Calculated properties

Q: What does PBEsol give for a neutral Pb interstitial in Ba3Ti2PbO9 in Amm2 (30-atom cell, from the pure elements) (remark: doubtful: the cell, or its vacuum, may be too small for this result)?
A: The formation energy is 7.96 eV.